compound & space group & system & theory & result \\
\hline
CdCuCe & P-62m, #189 & - & HSE06 hybrid DFT & electronic density of states near the Fermi level (within about 0.2 eV) 0.669 states/eV per atom; spin polarisation of the electronic states near the Fermi level 14.11 %; largest local magnetic moment (spin contribution) 1.033 μB \\
Pt$_4$Pd & C2/m, #12 & at a pressure of 8 GPa & LAK & electronic density of states near the Fermi level (within about 0.2 eV) 1.702 states/eV per atom \\
In$_2$Ni$_2$Co$_2$CdMg & P-4m2, #115 & at a pressure of 4 GPa & DFT (PBEsol) & electronic density of states near the Fermi level (within about 0.2 eV) 0.638 states/eV per atom; spin polarisation of the electronic states near the Fermi level 8.77 %; largest local magnetic moment (spin contribution) 0.358 μB; magnetocrystalline anisotropy K per atom (K > 0 for an easy axis) -0.006 meV/atom; E$_{MCA}$/V (easy axis positive) -0.070 MJ/m³; element-resolved orbital moment for the most magnetic element 0.033 μB \\
Si$_5$CSn$_4$ & R3m, #160 & (11-20) in-plane biaxial strain of -1% & optPBE-vdW & electronic density of states near the Fermi level (within about 0.2 eV) 0.075 states/eV per atom \\
BaIrO$_3$ (barium iridium trioxide) & P6$_3$/mmc, #194 & - & r2SCAN+rVV10 & electronic density of states near the Fermi level (within about 0.2 eV) 0.462 states/eV per atom \\
IrMoTaV & F-43m, #216 & - & HSE06 hybrid DFT & electronic density of states near the Fermi level (within about 0.2 eV) 0.644 states/eV per atom; Fermi velocity averaged over the Fermi surface 3.589 10⁵ m/s; G$_{Hill}$ 121.3 GPa; VRH Young's modulus 317.6 GPa; elastic stiffness coefficient c$_{11}$ 471.2 GPa; elastic stiffness coefficient c$_{12}$ 181.6 GPa \\
In$_4$Fe & Im-3m, #229 & - & HSE06 hybrid DFT & electronic density of states near the Fermi level (within about 0.2 eV) 0.364 states/eV per atom \\
FeUS3 & Cmcm & +2.4% uniaxial strain along [001], other dimensions held & DFT (PBEsol) & electronic density of states near the Fermi level (within about 0.2 eV) 1.431 states/eV per atom; spin polarisation of the electronic states near the Fermi level 88.21 %; largest local magnetic moment (spin contribution) 1.689 μB; E$_{strain}$ 6.605 meV/atom; applied uniaxial stress (σ > 0 for tension) 5.148 GPa \\
LaGe & F-43m & - & r2SCAN meta-GGA & electronic density of states near the Fermi level (within about 0.2 eV) 1.242 states/eV per atom; relative total energy (Cmcm phase taken as zero) 821.0 meV/atom \\
AlPdGd & P-62m, #189 & - & LDA+U & electronic density of states near the Fermi level (within about 0.2 eV) 0.678 states/eV per atom; spin polarisation of the electronic states near the Fermi level 7.86 %; largest local magnetic moment (spin contribution) 6.952 μB \\
AlPtLaO$_6$ & P312, #149 & (10-10) in-plane biaxial strain of -3% & WC & electronic density of states near the Fermi level (within about 0.2 eV) 0.855 states/eV per atom \\
Cr$_4$WTa$_5$ & P4/mmm, #123 & - & AM05 & electronic density of states near the Fermi level (within about 0.2 eV) 1.009 states/eV per atom \\